Y2MnIr3Ge4 (P-4m2)
functional: DFT (r2SCAN)
highest spin moment in any atom-centred sphere: 3.60 Bohr magnetons

cubic V6FePd (Pm-3, no. 200)
functional: DFT (r2SCAN)
highest spin moment in any atom-centred sphere: 1.96 Bohr magnetons

monoclinic K3La2USe6 (C2/m, no. 12)
functional: r2SCAN+rVV10
highest spin moment in any atom-centred sphere: 2.68 Bohr magnetons

tetragonal Ti2VNi2Al5 (P4/mbm, no. 127)
functional: DFT (r2SCAN)
highest spin moment in any atom-centred sphere: 1.73 Bohr magnetons
stabilization energy of the best altermagnetic state over the best competing magnetic state: -86 meV per magnetic atom